Simulation summary

PBE+D3(BJ) gives the (11-20) surface plane of rhombohedral ordered Mg0.25Zn0.75O (space group R3m) (8.1 Å film) an ionization potential of 5.72 eV. PBE predicts that the (001) surface of rock-salt LiCl (space group Fm-3m) (7.7 Å film) has an ionization potential of 7.04 eV. r2SCAN predicts that the (001) surface plane of orthorhombic barium dichloride (4.7 Å film) has an ionization potential of 8.13 eV. rev-vdW-DF2 gives a 2D slab of monoclinic Ge4S2SeTe (space group Pm) (1 layer) an ionization potential of 4.65 eV.